Computed values

Q: What does DFT-PBEsol give for migration of the Ag_Cu–Va_Cu pair in cubic Cu (space group Fm-3m, no. 225) (path: the lowest for long-range travel) (remark: this method missed its lab check)?
A: The activation energy for migration under hydrostatic strain, volume change -1.5% is 0.841 eV, the activation energy for migration under hydrostatic strain, volume change +1.5% is 0.791 eV, the activation energy for migration in the most favorable orientation, (111) biaxial strain of -2% is 0.859 eV, the activation energy for migration in the most favorable orientation, (111) biaxial strain of +2% is 0.786 eV, the diffusion barrier for the most favourable orientation under uniaxial [100] loading, strain -1% is 0.787 eV and the diffusion barrier for the most favourable orientation under uniaxial [100] loading, strain +1% is 0.766 eV.

Task: estimate the DFT-r2SCAN result for diffusion of interstitial nickel in 4H-SiC (path: the lowest for long-range travel within one plane, charge 0) (remark: not checked against measurements).
Answer: activation energy for migration under hydrostatic strain, volume change -1.5% 1.906 eV, activation energy for migration under hydrostatic strain, volume change +1.5% 1.694 eV, migration energy at -2% biaxial strain in the (001) plane 1.900 eV, diffusion barrier for the most favourable orientation under uniaxial [100] loading, strain -1% 1.792 eV and diffusion barrier for the most favourable orientation under uniaxial [100] loading, strain +1% 1.734 eV

Task: estimate the DFT-r2SCAN result for diffusion of interstitial nitrogen in α-quartz GeO2 (path: the lowest for long-range travel, charge -1) (remark: a rival form or path lies close; not checked against measurements).
Answer: activation energy for migration under hydrostatic strain, volume change -1.5% 1.733 eV, activation energy for migration under hydrostatic strain, volume change +1.5% 1.798 eV, migration energy at -2% biaxial strain in the (001) plane 1.679 eV, migration energy at +2% biaxial strain in the (001) plane 1.875 eV, diffusion barrier for the most favourable orientation under uniaxial [100] loading, strain -1% 1.743 eV and diffusion barrier for the most favourable orientation under uniaxial [100] loading, strain +1% 1.785 eV

Q: What does DFT-r2SCAN give for diffusion of interstitial helium in w-AlN (path: the lowest for long-range travel along one line, charge 0) (remark: not checked against measurements)?
A: The activation energy for migration under hydrostatic strain, volume change -1.5% is 1.798 eV, the activation energy for migration under hydrostatic strain, volume change +1.5% is 1.721 eV, the migration energy at -2% biaxial strain in the (001) plane is 2.038 eV, the migration energy at +2% biaxial strain in the (001) plane is 1.508 eV, the diffusion barrier under uniaxial [100] loading, strain -1% is 1.805 eV and the diffusion barrier under uniaxial [100] loading, strain +1% is 1.710 eV.